{"formula": "Fr2MgH4", "sg": "I4/mmm", "xc": "r²SCAN", "mh* (harmonic average over directions) [mₑ]": 0.991}
{"formula": "PbZn3S4", "sg": "P-43m", "xc": "AM05+U", "mh* (harmonic average over directions) [mₑ]": 0.792}
{"formula": "ordered In0.2Al0.4Ga0.4As", "sg": "Imm2", "xc": "r²SCAN", "mh* (harmonic average over directions) [mₑ]": 0.192, "maximum phonon frequency at Γ (simulation cell) [cm⁻¹]": 358.1}
{"formula": "PbHg3ZnTe5", "sg": "R3m", "xc": "r²SCAN", "mh* (harmonic average over directions) [mₑ]": 0.214}
{"formula": "BiSb3S2Te4", "sg": "R3m", "xc": "r²SCAN+D3(BJ)", "mh* (harmonic average over directions) [mₑ]": 0.213}
{"formula": "ZnAlAsO", "sg": "Pca21", "xc": "GGA-PBEsol", "mh* (harmonic average over directions) [mₑ]": 0.642, "Hill shear modulus [GPa]": 34.25, "VRH-averaged elastic modulus E [GPa]": 90.63, "Poisson's ratio (Hill)": 0.323, "vL (polycrystal) [km s⁻¹]": 5.292}
{"formula": "BeSiBi2", "sg": "I-42d", "xc": "r²SCAN", "mh* (harmonic average over directions) [mₑ]": 0.065, "maximum phonon frequency at Γ (simulation cell) [cm⁻¹]": 460.9}
{"formula": "FrInTe2", "sg": "P63/mmc", "xc": "r²SCAN", "mh* (harmonic average over directions) [mₑ]": 0.511}